Computed values

formula, space group, system, functional, calculated band gap [eV]
trigonal STe5Ti3, P3m1, in the Hf3STe5 lattice, HSE06, 0.00